Calculated properties

rVV10 gives C10H24As2O4 in C2/m a volume of 9.5 Å³ per atom.